AlWO4(20-1)/ZnSiAs2(101) heterojunction | r2SCAN+rVV10 with HSE06 band edges | valence offset (film less substrate): -1.80 eV | conduction offset (film less substrate): -1.16 eV
CuPd(110) on MgWO4(010) (wolframite structure) | r2SCAN+rVV10 (remark: this method failed a lab check: a work of adhesion's change between two substrates) | work of separation: 0.860 J/m² | work of adhesion (at most twice the metal's surface energy): 0.860 J/m² | contact angle: 124 degrees
SrBi2O4(100)/hexagonal MoTe2(0001) heterojunction | r2SCAN+rVV10 with HSE06 band edges | valence offset (film less substrate): -0.587 eV | conduction offset (film less substrate): 1.74 eV
ScSe(100) on a CaSb2O6(10-12) substrate | r2SCAN+rVV10 | shortest distance across: 1.84 Å | interface dipole: -0.619 eV
Ba3SnO(100) on a t-ZrO2(100) substrate | r2SCAN+rVV10 (remark: this method failed a lab check: work of separation) | work of separation: 1.35 J/m²
KPrO2(0001) on a MoSe2(0001) substrate | r2SCAN+rVV10 | work of separation: 0.247 J/m² | shortest distance across: 3.28 Å | interface dipole: -2.09 eV
cubic ZnS(110) on a Cu3VS4(110) substrate | r2SCAN+rVV10 | work of separation: 0.844 J/m² | shortest distance across: 2.18 Å | interface dipole: 0.394 eV
YScO3(110) on a FeP2(010) substrate | r2SCAN+rVV10 | work of separation: 1.32 J/m² | shortest distance across: 1.62 Å | interface dipole: -3.29 eV